First-principles data

crystal & symmetry & system & theory & lattice contribution to the thermal conductivity [W/m-K] & κ_lat without phonon-isotope scattering [W/m-K] & phonon thermal conductivity for a grain size of 100 nm [W/m-K] & lattice thermal diffusivity (D_lat) [mm²/s] & CV per unit volume [MJ/(m³ K)] & heat-capacity-weighted phonon–phonon linewidth in per cent of frequency \\
\hline
monoclinic TaSbO5 & No. 15 & absolute temperature 300 K & DFT-r2SCAN & 5.2 & 5.2 & 4.2 & 2.1 & 2.49 & 5.4 \\